Computed values

Compound	Case	Functional	Remark	Armchair lattice constant [angstrom]	Length of the zigzag lattice vector [angstrom]	Thickness t between the top and bottom planes of atoms [angstrom]	Polar metal displacement (armchair direction) [angstrom]	2D stress in the armchair direction (tensile positive) [N/m]	2D membrane stress in the zigzag (ZZ) direction (+ tensile, − compressive) [N/m]
an SnS-type monolayer of GeSe	at -2% biaxial strain, relaxed from a polar start	r²SCAN	not checked against measurements	4.658	3.678	2.61	0.588	-0.78	-1.45